Simulation summary

Compound, Symmetry, System, Theory, Remark, Result
4H-silicon carbide, -, "vanadium atom occupying a silicon lattice site paired with a sulfur atom occupying a carbon lattice site, 4H polytype, charge 0, spin 3/2, on the quasi-cubic site of C and the quasi-cubic site of Si, about Cs symmetry, nucleus: C with 3 Si at 1.81 to 1.83 Å and 1 V at 2.02 Å, 2.02 Å from the atom with the most spin", HSE06, -, principal ¹³C hyperfine value (smallest in size) -7.64 MHz; principal ¹³C hyperfine value (middle in size) -9.21 MHz; principal ¹³C hyperfine value (largest in size) -11.2 MHz; core-polarization part of the isotropic ¹³C hyperfine coupling 1.02 MHz
missing O atom near the interface of noncrystalline Al2O3 with the β-Ga2O3(-201) surface, -, "within a-Al2O3, 3.4 Å beyond interface 1, first shell of 3 Al", HSE06, one site in one model; a metastable level; this method missed its lab check, vertical level above valence band of β-Ga2O3 (charge +1 to 0) 4.84 eV; relaxation energy after the vertical transition (charge +1 to 0) 1.21 eV; vertical level above valence band of β-Ga2O3 (charge 0 to +1) 2.09 eV; relaxation energy after the vertical transition (charge 0 to +1) 1.53 eV; mass-weighted displacement ΔQ between the charge states (+1/0) 2.9 amu^½ Å
grain boundary diffusion of Ge along the Σ5 (310)[001] symmetric tilt grain boundary in fcc Rh, -, -, RPBE, the same calculation in r2SCAN missed its lab check, segregation energy from its most stable site in bulk Rh (negative if bound) -0.58 eV
a shorted capacitor of polar (Pca21) Hf0.5Zr0.5O2 (001) between RuAl(110) electrodes, -, "8 cation planes thick, ordered alloy, CsCl-type RuAl strained to fit the film, abrupt single-domain model, polarization counted from cubic fluorite, with 1/2 O added and 1/2 H added for each outermost cation at its top interface, polarized toward the top interface, at the interface that the polarization points toward", r2SCAN+rVV10, not checked against measurements, greatest height of the film's O beyond its outermost cations 1.23 Å
trigonal Al3Ni2, P-3m1, "silicon diffusing by the vacancy mechanism, substitutional on the Ni site, paired with V_Ni", r2SCAN, not checked against measurements, solute-vacancy binding energy (positive if they attract) 0.20 eV
orthorhombic (Pca2_1) Hf0.5Zr0.5O2(111) ferroelectric capacitor with Ru(0001) electrodes at zero bias, -, "6-cation-plane ordered-alloy film, hcp Ru electrodes strained to the film's in-plane lattice, abrupt monodomain model, P referenced to cubic fluorite, top electrode's interfacial plane replaced by W, polarization directed toward the top interface", r2SCAN+rVV10, not checked against measurements; the film became distorted at an interface, shift of the top interface's electron barrier from the unmodified interface's -0.78 eV
α-quartz SiO2(0001) surface with 9.7 geminal OH groups per nm², -, "etch step (*O)2SiF(OH) + HF(g) + H2O(g) → (*O)2SiF2 + H2O(g) + H2O(g) (HF replacing OH, with H2O as the proton's relay), periodic slab with a lateral area of 1.44 nm²", r2SCAN+rVV10, -, length of the new Si-F bond in the product 1.58 Å
N penetration into γ-TiAl through its Al-terminated (110) surface, -, "indices of the four-atom cell, the most weakly bound atom of an adsorbed layer of 4.4 N atoms/nm² (3 per cell), with the others left on the surface, from its most stable site on the surface to that up to 2.15 Å deep", RPBE on rescaled rev-vdW-DF2 geometries, not checked against measurements; the shallow and deep sites lie at nearly one depth, overall barrier (without zero-point energy) 0.90 eV